Simulation summary

We ran r²SCAN+rVV10 on a top In atom (originally bonded to 5 O) carrying 1 OCH3 (the surface has 1 H on its O atoms) on adsorbate-free In2O3(111) (bixbyite) (periodic surface cell, 1.78 nm² in area) (remark: a state may be metastable) and found that its displacement of the In atom toward the vacuum is -0.07 Å and its number of unbroken bonds between the In atom and the surface is 4.